{"formula": "Co5Pd2", "sg": "Immm", "case": "spins alternating (110) planes", "xc": "DFT-r2SCAN", "magnetic moment per atom [Bohr magnetons per atom]": 0.00}